Calculations on CoPd (#166) (+2.25% [0001] uniaxial strain, lateral dimensions fixed) with revTPSS yield a theoretical bandgap energy of 0.00 eV. When unstrained Pd0.5Co0.5 (alloy) is measured, the band gap is 0 eV (metallic, no gap).
Calculations on Sr2BiTaO6 (Amm2) with LDA yield a theoretical bandgap energy of 3.24 eV.